one-shot HSE06 on r2SCAN+rVV10 orbitals and geometries run on slab model of the monoclinic Hf0.5Zr0.5O2 (010) surface (P21/c, free-standing, 6 cation layers), 4 H2O adsorbed on each side of the slab per 27 Å² cell, alternating Hf and Zr cation planes (remark: not checked against measurements) finished: energy measured from the monoclinic (P21/c) bulk and a reservoir of free H2O at 0 K = -205.9 meV per cation